VSe2 [P-3m1, No. 164], at a (0001) biaxial strain of +1.5% | PBE+D3(BJ) | density of states within about 0.4 eV of the Fermi level 0.643 states/eV per atom | largest spin moment on one atom 0.587 μB